Task: estimate the PBE0-D3(BJ) result for gaseous Os(CO)4.
Answer: intrinsic atomic orbital charge on the central Os 0.29 e